Formula; Symmetry; Case; Theory; Remark; Result; expt.
ordered AlSb₀.₂₅As₀.₇₅; P4̄3m; -; GGA-PBEsol; -; lowest optical phonon at the zone centre (negative if imaginary) 77.66 cm⁻¹; -
AlBa₂O₆Os; Fm3̄m; -; MACE-MPA-0 (machine-learned potential); not the ground state; lowest optical phonon at the zone centre (negative if imaginary) 128.7 cm⁻¹; -
ordered Cs₀.₂Na₀.₈; Immm; -; r²SCAN; -; lowest optical phonon at the zone centre (negative if imaginary) 45.06 cm⁻¹; -
LaYNb2O8; C2; -; SevenNet-l3i5 (machine-learned potential); -; lowest optical phonon at the zone centre (negative if imaginary) 104.9 cm⁻¹; -
fluorite-type cobalt disilicide; -; -3% biaxial strain in the (001) plane, other dimensions held; vdW-DF; -; lowest optical phonon at the zone centre (negative if imaginary) 329.5 cm⁻¹; -
AsBiK₄Zn; R3m; +0.5% biaxial strain in the (10-10) plane; GGA-PBE; -; lowest optical phonon at the zone centre (negative if imaginary) 25.58 cm⁻¹; -
Co₄NbTi; R3̄m; -; PET-OMat-S (machine-learned potential); -; lowest optical phonon at the zone centre (negative if imaginary) 38.76 cm⁻¹; -
CdS₃SeZn₃; P3m1; +1.5% biaxial strain in the (0001) plane; GGA-PBEsol; -; lowest optical phonon at the zone centre (negative if imaginary) 41.27 cm⁻¹; -
copper metastannate; R32; -; SevenNet-l3i5 (machine-learned potential); -; lowest optical phonon at the zone centre (negative if imaginary) 70.96 cm⁻¹; -
BInPSb; R3m; at 3 GPa; PBE+D3(BJ); -; lowest optical phonon at the zone centre (negative if imaginary) 60.05 cm⁻¹; -
BiSbSeTe2; Imm2; -; MACE-MPA-0 (machine-learned potential); -; lowest optical phonon at the zone centre (negative if imaginary) -35.93 cm⁻¹; -
K2S3; Cmc21; +3% biaxial strain in the (001) plane; r2SCAN+D3(BJ)-ATM; -; "lowest optical phonon at the zone centre (negative if imaginary) 63.65 cm⁻¹; mean electronic relative permittivity 3.703; long-wavelength refractive index (mean over directions) 1.924"; -
δ-WN; P-6m2; +3.6% uniaxial strain along [1-100], other dimensions held; LDA; -; lowest optical phonon at the zone centre (negative if imaginary) 432.3 cm⁻¹; -
Al3PAsSb; P3m1; -; GGA-PBE; -; lowest optical phonon at the zone centre (negative if imaginary) 55.55 cm⁻¹; -
1T-tantalum disulphide; P3̄m1; +1% uniaxial strain along [1-100]; r2SCAN+rVV10; -; lowest optical phonon at the zone centre (negative if imaginary) 220.8 cm⁻¹; -
ZrTiS2Se2; P3m1; -3% biaxial strain in the (0001) plane; PBE+D3(BJ); -; lowest optical phonon at the zone centre (negative if imaginary) 36.95 cm⁻¹; -
Al₄SSeTe₂; P3m1; -; MACE-MPA-0+D3(BJ) (machine-learned potential); -; lowest optical phonon at the zone centre (negative if imaginary) 28.90 cm⁻¹; -
titanium(III) nitride; -; +1.5% uniaxial strain along [111]; GGA-PBEsol; -; lowest optical phonon at the zone centre (negative if imaginary) 523.0 cm⁻¹; -
HgMgSe₄Zn₂; Pmm2; +1% biaxial strain in the (001) plane, other dimensions held; MACE-MPA-0 (machine-learned potential); -; lowest optical phonon at the zone centre (negative if imaginary) 31.25 cm⁻¹; -
Ag2AlInTe4; I-4; -; PET-MAD-S 1.6 (machine-learned potential); -; lowest optical phonon at the zone centre (negative if imaginary) 30.99 cm⁻¹; -
trigonal tellurium; -; -4.5% uniaxial strain along [1-100], other dimensions held; LDA; -; lowest optical phonon at the zone centre (negative if imaginary) 73.57 cm⁻¹; -
orthorhombic tridymite (silicon(IV) oxide); C222₁; -; GGA-PBEsol; -; "lowest optical phonon at the zone centre (negative if imaginary) 43.92 cm⁻¹; mean electronic relative permittivity 2.215"; SiO2 (phase not stated): electronic permittivity = 2.3 (from n squared)
hexagonal zinc(II) sulfide; -; -1.6% biaxial strain in the (0001) plane; GGA-PBEsol; -; "lowest optical phonon at the zone centre (negative if imaginary) 70.45 cm⁻¹; mean electronic relative permittivity 6.008"; unstrained ZnS (phase not stated): electronic permittivity = 5.1 (from n squared)
tetragonal barium titanium oxide; -; -; PET-MAD-S 1.6 (machine-learned potential); -; lowest optical phonon at the zone centre (negative if imaginary) -150.2 cm⁻¹; -
NbNiSi; F-43m; -; optB88-vdW; -; lowest optical phonon at the zone centre (negative if imaginary) 248.1 cm⁻¹; -
AgAlMnPt; F4̄3m; -; MACE-MPA-0 (machine-learned potential); -; lowest optical phonon at the zone centre (negative if imaginary) 91.94 cm⁻¹; -
CsCl-type YZn; -; +2% biaxial strain in the (111) plane, other dimensions held; GGA-PBEsol; -; lowest optical phonon at the zone centre (negative if imaginary) 132.1 cm⁻¹; -
GePb₂Se₃; P3̄m1; -; GGA-PBEsol; -; lowest optical phonon at the zone centre (negative if imaginary) 15.90 cm⁻¹; -
SD-Li₂NO₂P; -; +3% biaxial strain in the (010) plane; GGA-PBEsol; -; "lowest optical phonon at the zone centre (negative if imaginary) 187.6 cm⁻¹; mean electronic relative permittivity 2.999; long-wavelength refractive index (mean over directions) 1.732"; -
Si2N2O; Cmc21; +2% biaxial strain in the (001) plane; LDA; -; lowest optical phonon at the zone centre (negative if imaginary) 181.9 cm⁻¹; -
F₆GeKNa; F4̄3m; -; GGA-PBEsol; -; "lowest optical phonon at the zone centre (negative if imaginary) 31.39 cm⁻¹; mean electronic relative permittivity 1.903; long-wavelength refractive index (mean over directions) 1.380; birefringence (extraordinary less ordinary index) 0.000"; -
HfS2; -; sheet, +1.5% uniaxial strain in its plane, at right angles to a shortest lattice vector; GGA-PBEsol; -; lowest optical phonon at the zone centre (negative if imaginary) 152.7 cm⁻¹; -